AlSb(100) with a NbC(100) overlayer | r2SCAN+rVV10 | minimum atom–atom distance between film and substrate: 2.02 Å | interfacial dipole: -1.18 eV